Computed values

- Co on the Sc site at the Σ5 (310)[001] symmetric tilt grain boundary of L1_2 Al3Sc, boundary loaded with 0.95 solute atoms per nm²: r2SCAN minimum Co–Al separation 2.30 angstrom, minimum Co–Sc separation 2.59 angstrom, normal expansion relative to the clean grain boundary -0.04 angstrom